1. CeHg4Pb (P6/mmm): r²SCAN absolute value of the spin moment μS at the Ce site (SOC included) 1.05 Bohr magnetons, total spin moment M_spin with spin–orbit coupling (SOC) 1.15 μB per formula unit
2. V3Fe2Pt3 (Immm): r²SCAN absolute value of the spin moment μS at the Fe site (SOC included) 2.94 Bohr magnetons, total spin moment M_spin with spin–orbit coupling (SOC) 3.79 μB per formula unit
3. NaNpP2O7 (C2): r²SCAN absolute value of the spin moment μS at the Np site (SOC included) 3.29 Bohr magnetons, total spin moment M_spin with spin–orbit coupling (SOC) 3.87 μB per formula unit
4. Pa2NpO6 (P-3m1): r²SCAN absolute value of the spin moment μS at the Pa site (SOC included) 0.29 Bohr magnetons, absolute value of the spin moment μS at the Np site (SOC included) 3.16 Bohr magnetons, total spin moment M_spin with spin–orbit coupling (SOC) 0.80 μB per formula unit